First-principles data

DFT (PBE) predicts that LiCaMg2 (P4/mmm) has an energy of formation of -0.06 eV/atom.
DFT (PBE) gives ZrTa5C6 (#12) a density of states within about 0.4 eV of the Fermi level of 0.309 states/eV per atom.
In experiments on the (111) surface of SrF2 (Fm-3m), the surface energy is 0.356 J/m² (single crystal, (111) face, cleavage). DFT (PBE) predicts that the (111) face of strontiofluorite (SrF2) (13.5 Å film) has a surface energy of 0.34 J/m2.
DFT-LDA predicts that a film, in (001) orientation, of CoO (about 12 Å thick, with Mg for the outermost Co) has a work function of 3.16 eV.
DFT (PBEsol) predicts that a (11-20)-oriented Pt2NiCuAl5 surface (#156) (8.1 Å film) has a surface energy of 1.46 J/m2.
DFT (PBE) predicts that a (11-20)-oriented PtPd2Bi3 surface (#167) (3.7 Å film) (remark: doubtful: it includes the strain energy of another functional's geometry) has a surface energy of 0.58 J/m2.
Experiment gives bulk GeBiSbTe4 (trigonal, R-3m) a band gap of 0.2 eV. DFT-LDA gives a sheet of GeBiSbTe4 (R3m) (1 layer) a calculated smallest direct gap of 0.939 eV.
r²SCAN+SOC predicts that Al replacing Si in WSiC2 (#160) (1 in 7) (remark: doubtful: it includes the strain energy of another functional's geometry) has a substitution energy of -0.23 eV.
DFT (PBEsol) gives Sc2Al3In3O12 (#146) a volume of 10.7 Å³/atom.
r2SCAN meta-GGA gives a (100)-oriented PbSnSe2 surface (#129) (4.3 Å film) an electron affinity of 3.39 eV.
DFT (PBEsol) predicts that a neutral vacancy on the Te sublattice in CdHgSTe (#156) (36-atom cell) has a mean outward shift of the defect site's first shell of neighbours of -0.504 Å and a largest shift of a host atom of 2.855 Å.
DFT (PBEsol) predicts that a (11-20)-oriented HfWN2 surface (#187) (7.4 Å film) (remark: doubtful: it includes the strain energy of another functional's geometry) has a surface energy of 2.84 J/m2.
HSE06+D3(BJ) predicts that a (11-20)-oriented Al4P3As surface (#160) (7.9 Å film) has an electron affinity of 4.07 eV.
DFT-LDA predicts that a neutral O vacancy (site 2 of 3) in Na4SnO3 (P1) (32-atom cell, from the pure elements) has a defect formation energy of 4.74 eV.
DFT (PBE) gives a neutral vacancy on the Li sublattice (site 1 of 4) in Li4Nb3Mn3Te2O16 (#8) (28-atom cell, from the pure elements) (remark: not the ground state) a defect formation energy of 2.03 eV.
DFT (PBEsol) gives Nb replacing Sn in perovskite BaSnO3 (1 in 7) a lattice constant a of 4.154 Å, a mean distance from the doped site to its 6 nearest neighbours of 1.994 Å and a change in volume per atom of 1.395 %.
DFT (PBE) gives Ga4Al2P3Sb2As (#8) a hole mass (harmonic mean over directions) of 0.144 m_e and an energy of mixing from Ga4Al2P3As3 and Ga4Al2P3Sb3 in the Cm structure of 1.676 meV/atom.
DFT-LDA gives a two-dimensional (2D) nanosheet of Sn3GeSSe7 (#6) (1 layer) a hole mass (harmonic mean over directions) of 0.338 m_e.
DFT (PBEsol) gives Sc replacing Ga (site 3 of 3) in Ga3AlO6 (#8) (1 in 9) a substitution energy of -3.25 eV.
DFT (PBEsol) gives a two-dimensional (2D) nanosheet of Al2BN3 a lattice constant a of 5.046 Å and a height between the outermost atoms of 0.000 Å.
DFT (PBE) predicts that YScAl4N6 (#8) has a mean electronic relative permittivity of 5.470 and a long-wavelength refractive index (mean over directions) of 2.339.
MACE-MPA-0 (machine-learned potential) predicts that TiTaNbC3 (#107) has a volume of 10.9 Å³/atom.
DFT-LDA predicts that the (0001) surface of GaP (R-3m) (12.6 Å film) has a mean distance to the nearest neighbour of 2.301 Å, a distance between the film's outermost nuclei of 10.22 Å and a shortest distance between two atoms of 2.262 Å.
DFT (PBEsol) predicts that As replacing S in NaInS2 (#166) (1 in 14) has a substitution energy of 2.67 eV.